DFT results

the ZrSiC₂ (112̄0) surface (P6₃mc, no. 186) (4.9 Å film) was studied in GGA-PBE, where its vacuum work function equals 3.23 eV.
the pseudobrookite MgTi₂O₅ (001) surface (10.1 Å film) was studied in WC, where its valence band maximum below the vacuum level equals 6.18 eV.
Na₃AgF₄ (Pm3̄m, no. 221) was studied in GGA-PBEsol, where its crystal density equals 3.912 g/cm³, its mean nearest-neighbour (NN) spacing equals 2.376 Å, its a-axis lattice constant equals 4.752 Å, its mean nearest-neighbour (NN) distance of silver for a coordination number of 6 equals 2.376 Å and its mean nearest-neighbour (NN) distance of sodium for a coordination number of 6 equals 2.376 Å.
Au incorporated on the Pt sublattice in Ir₃Pt (Cmmm, no. 65) (1 in 8) was studied in vdW-DF-cx, where its DOS within ~0.4 eV of EF equals 1.235 states/eV per atom.
The neutral Cu vacancy in ZrCuSi₂ (P4/nmm, no. 129) (32-atom cell) was studied in GGA-PBEsol, where its DOS within ~0.4 eV of EF equals 0.388 states/eV per atom.
Within HSE06@PBE, an ultrathin sheet of Bi₂Te₂Se (R3̄m, no. 166) (1 layer) is found to have an E_vac − E_CBM of 4.27 eV.
Within GGA-PBEsol, an ultrathin sheet of Bi₂Te₃ is found to have an a-axis lattice constant of 4.337 Å and a distance between the outermost atomic planes of 7.505 Å.
TiMoN₂ (P6̄m2, no. 187) was studied in GGA-PBEsol, where its DOS within ~0.2 eV of EF equals 0.577 states/eV per atom and its average Fermi velocity equals 2.733 10⁵ m/s.
An ultrathin sheet of 1T-HfSe₂ (2 layers) was studied in PBE+D3(BJ), where its cleavage energy Ecl equals 0.45 J/m^2.
the CaGa₂As₂ (112̄0) surface (R3̄m, no. 166) (6.1 Å film) was studied in GGA-PBE (remark: doubtful), where its vacuum work function equals 3.94 eV.
Within GGA-PBE, the IrPtGe₂ (010) surface (Pmc2₁, no. 26) (6.3 Å film) is found to have a DOS within ~0.2 eV of EF of 0.412 states/eV per atom.
Within GGA-PBE, Fe substituting for Co (next to 6 Co, 6 Ge and 1 Si) in Co4SiGe3 (R3) (under -1% of biaxial strain in the (0001) plane ({111} on the underlying cubic axes), 25% Fe) is found to have a cell spin magnetic moment of 1.078 μB and a highest spin moment of any atom of 0.579 μB.